When an In atom (bonded to 5 O; 3.86 Å from the defect) at an O vacancy (charge 0; the missing O was bonded to 1 In and 2 Zn; nearest metals Zn at 1.7 Å, In at 1.8 Å, Zn at 2.4 Å, In at 3.5 Å and In at 3.5 Å) in amorphous In-Zn mixed oxide with a molar In-to-Zn ratio of 2:1 is calculated with HSE06 on r2SCAN geometries (remark: such values missed their lab check, which had only other elements; a learned potential made the glass; includes a lasting rearrangement of the glass), the quadrupole coupling C_Q of ¹¹⁵In is 324 MHz. When an In atom (bonded to 5 O; 2.86 Å from the defect) at interstitial H (charge -1; as a hydroxyl; nearest metals Ga at 2.5 Å, In at 2.7 Å, In at 2.9 Å, In at 2.9 Å and In at 2.9 Å) in amorphous In-Ga-Zn oxide (In:Ga:Zn = 10:1:1) is calculated with HSE06 on r2SCAN geometries (remark: such values missed their lab check, which had only other elements; a learned potential made the glass; metals trap two of the electrons, and in HSE06 such forms are almost never as stable as charge +1), the quadrupole coupling C_Q of ¹¹⁵In is 195 MHz. We ran LAK on r2SCAN geometries on an In atom (bonded to 6 O; 3.92 Å from the defect) at an O vacancy holding one H (charge +1; as H on metal; the missing O was bonded to 3 In; nearest metals In at 1.9 Å, In at 2.0 Å, In at 2.1 Å, Zn at 3.5 Å and In at 3.5 Å) in amorphous In-Zn oxide (In:Zn = 5:1) (remark: such values missed their lab check, which had only other elements; a learned potential made the glass) and found that its quadrupole coupling C_Q of ¹¹⁵In is -210 MHz. We ran r2SCAN with semicore states on an In atom (bonded to 5 O at 2.12 to 2.37 Å) in a-In–Ga–Zn–O with cation ratio In:Ga:Zn = 3:2:1 (defect-free, quenched sample 6) (remark: such values missed their lab check, which had only other elements; a learned potential made the glass; the sign means little, as η is near 1) and found that its quadrupole coupling C_Q of ¹¹⁵In is -183 MHz. We ran r2SCAN on an In atom (bonded to 6 O; 3.12 Å from the defect) at interstitial H (charge +1; as a hydroxyl; nearest metals In at 2.5 Å, In at 2.7 Å, Ga at 2.7 Å, In at 2.7 Å and In at 2.9 Å) in amorphous In-Ga mixed oxide with a molar In-to-Ga ratio of 2:1 (remark: such values missed their lab check, which had only other elements; a learned potential made the glass) and found that its quadrupole coupling C_Q of ¹¹⁵In is -188 MHz and its field-gradient asymmetry η is 0.69. When an In atom (bonded to 5 O; 3.44 Å from the defect) at interstitial H (charge +1; as a hydroxyl; nearest metals Zn at 2.6 Å, In at 2.6 Å, Ga at 2.6 Å, In at 2.7 Å and Zn at 2.8 Å) in amorphous form of InGaZnO$_4$ is calculated with HSE06 on r2SCAN geometries (remark: such values missed their lab check, which had only other elements; a learned potential made the glass; includes a lasting rearrangement of the glass), the quadrupole coupling C_Q of ¹¹⁵In is -182 MHz. When an In atom (with a share of the trapped electrons; neighbours O at 2.21, 2.24, 2.31 and 2.33 Å; nearest metal In at 3.16 Å; 3.2 Å from the defect) at interstitial H (charge -1; as a hydroxyl; nearest metals Zn at 2.2 Å, Zn at 2.4 Å, Zn at 2.5 Å, Zn at 2.5 Å and Zn at 2.6 Å) in amorphous In-Zn mixed oxide with a molar In-to-Zn ratio of 1:2 is calculated with HSE06 on r2SCAN geometries (remark: such values missed their lab check, which had only other elements; a learned potential made the glass; it may ionize in a larger cell; metals trap two of the electrons, and in HSE06 such forms are almost never as stable as charge +1; includes a lasting rearrangement of the glass), the quadrupole coupling C_Q of ¹¹⁵In is 157 MHz and the field-gradient asymmetry η is 0.75. We ran LAK on r2SCAN geometries on an In atom (bonded to 5 O; to 6 O without the defect; 2.56 Å from the defect) at an O vacancy (charge +2; the missing O was bonded to 3 In and 1 Ga; nearest metals In at 1.9 Å, In at 2.2 Å, Ga at 2.4 Å, In at 2.6 Å and In at 3.3 Å) in amorphous In-Ga mixed oxide with a molar In-to-Ga ratio of 3:1 (remark: such values missed their lab check, which had only other elements; a learned potential made the glass; the sign means little, as η is near 1) and found that its quadrupole coupling C_Q of ¹¹⁵In is 166 MHz. We ran r2SCAN with semicore states on an In atom (bonded to 5 O at 2.06 to 2.23 Å) in amorphous In-Ga-Zn oxide (In:Ga:Zn = 4:1:1) (defect-free, quenched sample 7) (remark: such values missed their lab check, which had only other elements; a learned potential made the glass) and found that its quadrupole coupling C_Q of ¹¹⁵In is 213 MHz. We ran r2SCAN with semicore states on an In atom (bonded to 5 O at 2.08 to 2.18 Å) in amorphous In-Ga oxide (In:Ga = 1:1) (defect-free, quenched sample 5) (remark: such values missed their lab check, which had only other elements; a learned potential made the glass) and found that its quadrupole coupling C_Q of ¹¹⁵In is -199 MHz. We ran LAK on r2SCAN geometries on an In atom (bonded to 5 O at 2.05 to 2.25 Å) in amorphous In-Ga-Zn oxide (In:Ga:Zn = 2:3:1) (defect-free, quenched sample 5) (remark: such values missed their lab check, which had only other elements; a learned potential made the glass; the sign means little, as η is near 1) and found that its quadrupole coupling C_Q of ¹¹⁵In is 179 MHz. We ran r2SCAN on an In atom (with a share of the trapped electrons; neighbours O at 2.17, 2.21, 2.28, 2.29 and 2.33 Å; nearest metal In at 2.84 Å; 3.04 Å from the defect) at interstitial H (charge -1; as a hydroxyl; nearest metals Zn at 2.5 Å, In at 2.7 Å, In at 2.8 Å, In at 3.0 Å and Zn at 3.1 Å) in a-In–Ga–Zn–O with cation ratio In:Ga:Zn = 2:1:2 (remark: such values missed their lab check, which had only other elements; a learned potential made the glass; metals trap two of the electrons, and in HSE06 such forms are almost never as stable as charge +1; includes a lasting rearrangement of the glass) and found that its quadrupole coupling C_Q of ¹¹⁵In is -101 MHz and its field-gradient asymmetry η is 0.47. When an In atom (bonded to 5 O; to 6 O without the defect; 2.55 Å from the defect) at an O vacancy holding one H (charge +1; as H on metal; the missing O was bonded to 3 In and 1 Zn; nearest metals In at 2.0 Å, Zn at 2.3 Å, In at 2.4 Å, In at 2.5 Å and Zn at 2.8 Å) in a-In–Ga–Zn–O with cation ratio In:Ga:Zn = 2:1:3 is calculated with r2SCAN (remark: such values missed their lab check, which had only other elements; a learned potential made the glass), the quadrupole coupling C_Q of ¹¹⁵In is 250 MHz and the field-gradient asymmetry η is 0.73. We ran LAK on r2SCAN geometries on an In atom (bonded to 5 O; to 6 O without the defect; 2.47 Å from the defect) at an O vacancy (charge +2; the missing O was bonded to 3 In and 1 Zn; nearest metals In at 2.5 Å, In at 2.6 Å, Zn at 2.7 Å, In at 2.9 Å and In at 3.4 Å) in a-In–Ga–Zn–O with cation ratio In:Ga:Zn = 3:1:1 (remark: such values missed their lab check, which had only other elements; a learned potential made the glass) and found that its quadrupole coupling C_Q of ¹¹⁵In is 194 MHz.